Calculated properties

Compound & Symmetry & System & Theory & Remark & ΔE vs. the undeformed cell [meV/atom] & Average in-plane normal stress (+ tensile, − compressive) [GPa] \\
\hline
NaLiNb2O6 (sodium lithium niobium oxide) & R3, no. 146 & -1.6% biaxial strain parallel to (0001) & PET-OMAD-S+D3(BJ) (machine-learned potential) & - & 6.029 & -5.280 \\
CsPbCl3 & R3m & -0.5% biaxial strain in the (0001) plane & SevenNet-l3i5 (machine-learned potential) & doubtful & 0.143 & -0.122 \\